First-principles data

CsCl-type AuZn, +1.6% (001) biaxial strain, out-of-plane dimension fixed
functional: PBE+SOC
electronic density of states near the Fermi level (within about 0.2 eV): 0.233 states/eV per atom
average electron speed at the Fermi level: 14.53 10⁵ m/s